RhNiCuZn (F-43m), (110) surface plane, 10.2 Å slab
functional: PBEsol
remark: doubtful: the cells may be in different spin or electronic states, so their differences needn't come from the stated change
work function: 5.01 eV

aluminum (I4/mmm), (110) surface plane, 22.0 Å slab
functional: optB86b-vdW
calculated band gap: 0.00 eV
lab value: bulk Al (phase not stated): band gap = 0 eV (a metal, no gap)

α-cristobalite BeF2 (P41212), (001) surface, 9.9 Å film
functional: WC
ionization energy: 8.56 eV

La<sub>2</sub>Ni<sub>4</sub>AlP<sub>3</sub> (P-4m2), mercury at the aluminum position (HgAl), 1 of 4 replaced
functional: r2SCAN+rVV10+SOC
density of states within about 0.4 eV of the Fermi level: 0.546 states/eV per atom

Ti6InGaSe (F-43m)
functional: HSE06
formation energy: -0.39 eV/atom

Ca3GeN3 (R-3)
functional: HSE06
calculated gap between filled and empty levels: 1.251 eV

O1-nickel dioxide (P-3m1), selenium at the oxygen position (SeO), 1 of 18 replaced
functional: HSE06+D3(BJ)
calculated widest gap near the Fermi level: 1.399 eV
calculated gap between filled and empty levels: 1.399 eV

Li<sub>3</sub>PS<sub>2</sub>O<sub>2</sub> (Fmm2)
functional: TASK
remark: doubtful
mean electron effective mass: 0.69 m_e

NaTlS<sub>3</sub> (Cm)
functional: r²SCAN
lattice constant a: 8.671 Å
lattice constant b: 7.079 Å
lattice constant c: 4.519 Å

SnSi<sub>7</sub>C<sub>8</sub> (Pmm2)
functional: PET-MAD-S 1.6 (machine-learned potential)
shear modulus (Hill average): 161.4 GPa
Young's modulus (Hill average): 381.2 GPa
Poisson's ratio (Hill average): 0.181
Vickers hardness (empirical estimate): 24.38 GPa

IrRh<sub>2</sub>Co<sub>5</sub> (I4/mmm)
functional: MACE-MPA-0 (machine-learned potential)
elastic constant C44: 153.4 GPa
highest zone-centre vibration of the computed cell: 228.1 cm⁻¹
Poisson's ratio (Hill average): 0.273
longitudinal speed of sound in a polycrystal: 5.816 km/s
transverse speed of sound in a polycrystal: 3.249 km/s
elastic Debye temperature: 464.1 K

Sc<sub>4</sub>CS<sub>3</sub> (Cmmm)
functional: PBEsol
calculated band gap: 0.00 eV

Ir<sub>5</sub>GaAl<sub>4</sub> (P4/mmm), neutral vacancy on the iridium sublattice (VIr) (site 1 of 3), cell size N<sub>atoms</sub> = 40
functional: r2SCAN+D3(BJ)-ATM
density of states within about 0.4 eV of the Fermi level: 0.218 states/eV per atom

Ti<sub>5</sub>MoC<sub>4</sub>Si<sub>2</sub> (P3m1), neutral titanium antisite on the molybdenum site (TiMo), cell size N<sub>atoms</sub> = 48
functional: r2SCAN+SOC
density of states within about 0.4 eV of the Fermi level: 0.313 states/eV per atom

MnZnCr4S8 (F-43m), neutral Zn-on-Cr antisite, 28-atom cell
functional: HSE06
remark: doubtful: the moment doesn't fit the electron count, so bands are partly filled on this k-mesh
calculated widest gap near the Fermi level: 1.602 eV
calculated gap between filled and empty levels: 0.000 eV
net spin moment of the cell: 11.5 μB
largest spin moment on one atom: 4.358 μB

Hf<sub>2</sub>CoSn (P2<sub>1</sub>/m), (100) surface plane, 16.3 Å slab
functional: PET-OMat-S (machine-learned potential)
surface energy: 1.14 J/m2

HgAl2Po4 (I-4), Te substituting for Po, 1 in 20
functional: PBEsol
substitution energy: -0.36 eV

LaZnSi (I-4m2), neutral native lanthanum interstitial (La<sub>i</sub>), cell size N<sub>atoms</sub> = 30
functional: r2SCAN+SOC
density of states within about 0.4 eV of the Fermi level: 0.413 states/eV per atom

Hf<sub>6</sub>CuAs<sub>2</sub> (P-62m)
functional: r2SCAN+SOC
calculated band gap: 0.00 eV

V<sub>2</sub>W (P6<sub>3</sub>/mmc), neutral vacancy on the vanadium sublattice (v<sub>V</sub>) (site 1 of 2), cell size N<sub>atoms</sub> = 36
functional: r²SCAN
mean outward shift of the defect site's first shell of neighbours: -0.172 Å
largest shift of a host atom: 0.184 Å

Sc<sub>2</sub>Zr<sub>2</sub>O<sub>7</sub> (C2/m), (110) surface plane, 5.3 Å slab
functional: PBEsol
surface energy: 1.03 J/m2

PdNi<sub>4</sub>, film, in (110) orientation,, ~8 Å thick ({210} of the parent cubic lattice), outermost Ni replaced by Pt
functional: PBEsol
mean distance to the nearest neighbour: 2.452 Å
height between the outermost atoms: 7.297 Å
distance from a replaced site to the nearest atom of the rest of the film: 2.459 Å

triiron aluminide (I4/mmm), (100) surface plane, 4.0 Å slab
functional: HSE06
remark: doubtful: the run may have ended in a false, metastable or unconverged electronic or spin state
work function: 4.46 eV

Tl<sub>3</sub>CO<sub>3</sub>F (P6<sub>3</sub>/m), boron at the carbon position (BC), 1 of 4 replaced
functional: HSE06
remark: doubtful: the k-mesh, or the interpolation on it, may be too coarse
calculated widest gap near the Fermi level: 2.109 eV
net spin moment of the cell: 0.500 μB
largest spin moment on one atom: 0.138 μB

CaLa2Ag6 (P6/mmm), (10-10) surface, 14.3 Å film
functional: r2SCAN+SOC
density of states within about 0.2 eV of the Fermi level: 0.704 states/eV per atom

Ti<sub>4</sub>NiAl<sub>7</sub> (Immm)
functional: HSEsol
density of states within about 0.4 eV of the Fermi level: 0.364 states/eV per atom

TiPtTe4 (P-3m1), As substituting for Te (next to 3 Ti), 1 in 16
functional: r2SCAN+D3(BJ)
substitution energy: 0.53 eV

BaRh6Si4 (P-6m2), Sn substituting for Si (9-fold site), 25% Sn
functional: PBEsol
density of states within about 0.4 eV of the Fermi level: 0.390 states/eV per atom

Mg2Cd3S5 (R-3m)
functional: HSE06
remark: doubtful: it includes the strain energy of another functional's geometry
formation energy: -1.01 eV/atom

InGa<sub>3</sub>As<sub>2</sub>Sb<sub>2</sub> (C2), titanium at the indium position (TiIn), 1 of 4 replaced
functional: HSE06
lattice constant a: 13.33 Å
lattice constant b: 6.000 Å
lattice constant c: 6.032 Å
mean distance from the doped site to its 4 nearest neighbours: 2.649 Å
change in volume per atom: -0.525 %

VCo<sub>2</sub>Ga<sub>3</sub> (P4/mmm), neutral cobalt antisite on the vanadium site (Co<sub>V</sub>), 24-atom supercell, referenced to the pure elements
functional: PET-OMat-S (machine-learned potential)
formation energy: 0.31 eV

ScIrGa2 (Cmcm), (110) surface, 11.5 Å film
functional: r2SCAN+rVV10
surface energy: 2.06 J/m2